{"compound": "amorphous InGaZnO₄", "system": "O atom (bonded to 2 Ga and 1 Zn; 3.00 Å from the defect) at interstitial H (charge +1; as a hydroxyl; nearest metals In at 2.6 Å, Ga at 2.7 Å, Zn at 2.7 Å, Zn at 2.8 Å and Ga at 3.0 Å)", "method": "r2SCAN meta-GGA", "remark": "such values missed their lab check; a learned potential made the glass", "quadrupole coupling C_Q of ¹⁷O [MHz]": 5.08, "field-gradient asymmetry η": 0.28}